First-principles data

| crystal | symmetry | case | theory | remark | isotropic part of the zinc-67 hyperfine coupling [MHz] | axial component (A∥ − A_iso)/2 of the ⁶⁷Zn hyperfine tensor [MHz] |
|---|---|---|---|---|---|---|
| wurtzite zinc oxide | P6₃mc, hexagonal | (N_O–Liᵢ) defect complex, charge +1, spin 1/2, about Cs symmetry, nucleus: Zn with 3 O at 1.91 to 2.08 Å, 1 N at 1.96 Å and 1 Li at 2.38 Å, 1.96 Å from the atom with the most spin, mean of 2 alike | DD-PBE0 on HSE06 geometries | the isotropic part lacks core polarization | -22.0 | -1.72 |